Calculated properties

When a regular Si atom (as a self-trapping site) near the interface of HfO2/SiO2 on Si(001) (model 2) (1.9 Å into the amorphous SiO2 from interface 1, the upper (001) face of Si against SiO2, at a site bonded to 4 O, Fermi level at the VBM of Si) is calculated with hybrid DFT (HSE06) (remark: one site in one model; not checked against measurements), the ΔEf for charge 0 relative to the neutral site as built is 0.00 eV.